Calculated properties

When RhF3 adsorbed on Al/Rh-terminated RhAl(110) is calculated with rev-vdW-DF2 (remark: some starts fell apart, so it may be short-lived), the nearest-neighbor distance from adsorbate Rh to surface Rh is 2.59 Å, the d(Rh_ads–Al_surf), shortest is 2.81 Å, the d(F_ads–Al_surf), shortest is 1.79 Å and the d_max(Rh-F) within the adsorbate is 2.05 Å.